DFT results

Task: estimate the r2SCAN result for PtSn₂NbTe₇Se (Pm) (uniaxial [001] strain of -2.25%).
Answer: density of states within about 0.4 eV of the Fermi level 0.491 states/eV per atom

Task: estimate the WC result for HgAgNi₈La₄Sb₆ (I4̄2m).
Answer: density of states within about 0.4 eV of the Fermi level 0.592 states/eV per atom